formula	symmetry	system	method	result
Ba6Nb2O11	P1	-	GGA-PBE	volume per atom 18.5 Å3/atom
Ac2Te2ClF	P4/nmm	-	HSE06	calculated band-gap energy 1.65 eV
CsBaTaTe4	P2_1/m	-	GGA-PBE	E_f -0.95 eV per atom
CrThO4(IO3)2	P2_12_12_1	-	r2SCAN+rVV10	net magnetic moment μ 0.00 Bohr magnetons per atom
LiFe2TiO6	P1	-	r2SCAN+U	net magnetic moment μ 0.10 Bohr magnetons per atom
KGeON	Pca21	-	HSEsol	volume per atom 14.8 Å3/atom
NaNb(AsO4)2	C2/m	-	r2SCAN+rVV10	modulus of rigidity 32.3 GPa; tensile modulus 78.4 GPa
P4Se5S	Cm	-	HSE06	calculated E_g^dir 1.88 eV
orthorhombic perovskite LaTiO2N	Imma	-	HSE06	calculated E_g^dir 2.06 eV
Tl4TiSe4	P2_1/c	-	r2SCAN+rVV10	net magnetic moment μ 0.00 Bohr magnetons per atom
Rb4N5(N3)I2	Amm2	element: N	PBEsol, harmonic	lowest Γ-point optical phonon frequency (PBEsol, negative if imaginary) 30 cm-1; highest zone-centre vibrational frequency in PBEsol neglecting LO–TO splitting 2078 cm-1; lowest cell-doubling zone-boundary phonon frequency from PBEsol (imaginary frequencies given as negative) 15 cm-1; PBEsol frequency of the most unstable phonon mode (negative, or 0 if no mode is unstable) 0 cm-1; highest phonon frequency calculated with PBEsol 2098 cm-1; average phonon wavenumber in GGA-PBEsol 386 cm-1
NbSe2Cl2	C2/m	-	vdW-DF-cx	volumetric mass density 4.64 g/cm3; ΔE vs. competing phases -2 meV per atom